Simulation summary

Q: What does optB88-vdW//r2SCAN+rVV10 give for the reaction Si-H* + SiH3Cl → Si-SiH3* + HCl on H-terminated Si(100)-(2×1), one H per surface dimer atom (supercell area of 1.18 nm²) (remark: r2SCAN+rVV10 missed its lab check on barriers)?
A: The Ea from the adsorbed state is 1.76 eV and the transition-state energy relative to the separated reactants is 1.41 eV.

Task: estimate the ωB97M-V//ωB97X-D3(BJ) result for the gas-phase dissociative ionization e⁻ + Al(EtCp) → Al⁺ + EtCp + 2 e⁻ (remark: not checked against measurements).
Answer: reaction threshold energy from thermochemistry at 0 K 9.68 eV

Q: What does ωB97X-D3(BJ) (ωB97X-V for some structures) give for the gas-phase reaction Ru(cymene) + Si(NH2)4 → RuH(NHSi(NH2)3)(cymene) (second reactant: a molecular model of an amino group; surface modeled: silicon nitride; cymene: p-cymene) (remark: another of the model's groups binds in the highest saddle, which may lie too low)?
A: The activation entropy at 298 K and 1 bar relative to the separated reactants on the singlet surface is -206.8 J/(mol K) and the zero-point vibrational energy contribution to the enthalpy of activation from separated reactants along the singlet path is -0.9 kJ mol⁻¹.

Q: What does scalar-relativistic CCSD(T) give for an isolated pair of neutral O and Mn atoms (lowest electronic state found, relative to the separate atoms) (remark: not checked against measurements)?
A: The pair interaction energy at an interatomic distance of 0.125 Å is 9828.1 eV, the pair interaction energy at an interatomic distance of 0.15 Å is 7143.5 eV, the pair interaction energy at an interatomic distance of 0.2 Å is 4077.9 eV, the pair interaction energy at an interatomic distance of 0.25 Å is 2519.0 eV, the pair interaction energy at an interatomic distance of 0.3 Å is 1665.3 eV and the pair interaction energy at an interatomic distance of 0.35 Å is 1161.5 eV.

Q: What does binary-encounter-Bethe (BEB) theory on Hartree-Fock orbitals with an ωB97M-V threshold give for gaseous MoMeCl3 (name: trichloro(methyl)molybdenum) (remark: not checked against measurements; Hartree-Fock's electronic state may differ from DFT's)?
A: The σ_ion (total, electron impact, 70 eV) is 16.2 Å², the σ_ion (total, electron impact, 100 eV) is 15.7 Å², the σ_ion (total, electron impact, 200 eV) is 12.4 Å², the σ_ion (total, electron impact, 500 eV) is 7.21 Å² and the σ_ion (total, electron impact, 1000 eV) is 4.36 Å².

Task: estimate the optB88-vdW//rev-vdW-DF2 result for the reaction Ir(EtCp)(cod)* + O* → Ir(cod)* + cyclo[C(CH2CH3)(O)CHCHCHCH]* on Ir(111) (cod: 1,5-cyclooctadiene) (remark: this method puts whole depositions too far uphill).
Answer: energy of reaction with all species adsorbed separately -2.31 eV

Q: What does PBEsol ΔSCF on r2SCAN+rVV10 geometries give for a Si atom (in H7NSi3; bonded to 3 H and N) of reacted trisilylamine (split into H7NSi3 (on Al and Ni) and 2 × H (on Ni)) on bare (110) face of NiAl (coverage = 1.08/nm2) (remark: its lab check passed, but had no case like this; other products may be lower)?
A: The binding energy Eb of the silicon 2p3/2 level with respect to the Fermi energy after calibration to one experimental line is 100.95 eV.

Q: What does r²SCAN give for polar orthorhombic (Pca21) HfO₂ with Mg on 3.12% of the cation sites and compensating vacancies on 1.56% of the O sites (unstressed, one Hf₃₁MgO₆₃ special quasi-random structure, single-domain, long axis labelled 1, positive 3 along the polarization relative to the fluorite parent phase) (remark: not checked against measurements)?
A: The stiffness coefficient C11 is 369 GPa, the stiffness coefficient C22 is 401 GPa, the stiffness coefficient C33 is 404 GPa, the stiffness coefficient C23 is 130 GPa, the stiffness coefficient C13 is 107 GPa and the stiffness coefficient C12 is 139 GPa.

Q: What does RPBE give for Cu self-diffusion along the Σ9 (114)[1-10] symmetric tilt grain boundary in fcc Cu (remark: the same calculation in r2SCAN missed its lab check)?
A: The Cu vacancy formation energy is 0.75 eV and the self-interstitial formation energy in Cu is 1.53 eV.

Task: estimate the r2SCAN+rVV10 result for the reaction Si-O + NH3 → Si-NH2 + H-O of one molecule with one Si-O bond in amorphous Si₂₈B₆P₄O₇₅ (BPSG, 3 B : 2 P : 14 Si) (site selected as typical, Si–O distance 1.61 Å, first shell of 4 O for the attacked Si and 2 Si for the leaving O, Si–O–Si = 139°) (remark: the glass is a bond-switching model).
Answer: calculated band gap Eg at Γ of the pristine host (no molecule present) 5.78 eV, calculated Γ-point band gap of the supercell in the pre-reaction complex 4.54 eV and calculated Γ–Γ gap of the periodic cell in the product configuration 5.66 eV

Q: What does ωB97M-V/C-PCM//B3LYP-D4 give for the aqueous cleavage of the Si-Si bond of SiH(OH)-SiH2 in the ring SiH(OH)(SiH2)4 (a cluster model of amorphous silicon) by HF (1 M etchant, 3 more waters treated explicitly, associative channel) (remark: this method missed its lab check; the change with temperature is unreliable)?
A: The log10(k_Eyring/s⁻¹) per bond at 80 °C with 1 mol/L etchant is -0.2.

Task: estimate the transition-state theory on r2SCAN+rVV10 result for the reaction Hf(OtBu)4 → C16H35HfO4* + H* (by C-H scission; Hf(OtBu)4 = tetrakis(tert-butoxo)hafnium) at a full inhibitor layer of butanethiol (bound by BuSH → C4H9S* + ½ H2; 5.7 per nm²), less one molecule per cell, on bare ruthenium(0001) (1.57 nm² periodic slab, gas held at 10 Pa) (remark: not checked against measurements; assumes that the H is carried off; with estimated vibrations).
Answer: log10 of the net rate per site in s⁻¹ at 150 °C, ignoring competing reactions -18.0, log10 of the net rate per site in s⁻¹ at 250 °C, ignoring competing reactions -15.7 and log10 of the net rate per site in s⁻¹ at 350 °C, ignoring competing reactions -14.0